First-principles data

Within r2SCAN, a Cd-for-Ti substitution (CdTi) in tetragonal PbTiO3 (P4mm) is found to have a distance from the Cd atom to its nearest neighbour, O (charge 0) of 2.16 Å and a displacement of the Cd atom from the lattice site (charge 0) of 0.15 Å.

A Cd-for-Zr substitution (CdZr) in tetragonal ZrO2 was studied in DD-RSH-CAM, where its distance from the Cd atom to its nearest neighbour, O (charge 0) equals 2.20 Å, its displacement of the Cd atom from the lattice site (charge 0) equals 0.11 Å, its distance from the Cd atom to its nearest neighbour, O (charge -2) equals 2.23 Å and its displacement of the Cd atom from the lattice site (charge -2) equals 0.00 Å.

Within DD-RSH-CAM, a Cd-for-Hf substitution (CdHf) in HfO2 (P42/nmc) is found to have a distance from the Cd atom to its nearest neighbour, O (charge 0) of 2.22 Å, a displacement of the Cd atom from the lattice site (charge 0) of 0.13 Å, a distance from the Cd atom to its nearest neighbour, O (charge -2) of 2.23 Å and a displacement of the Cd atom from the lattice site (charge -2) of 0.00 Å.